transition-state theory on PBEsol predicts that a single Co adatom on two layers of pseudomorphic Ir on Rh(111) (remark: not checked against measurements; the added element's arrangement is assumed) has a surface-diffusion hop rate per path, lowest-barrier direction, 25 °C of 1.2e+08 s⁻¹, a surface-diffusion hop rate per path, lowest-barrier direction, 100 °C of 9.1e+08 s⁻¹, a surface-diffusion hop rate per path, lowest-barrier direction, 250 °C of 9.4e+09 s⁻¹ and a surface-diffusion hop rate per path, lowest-barrier direction, 400 °C of 3.5e+10 s⁻¹.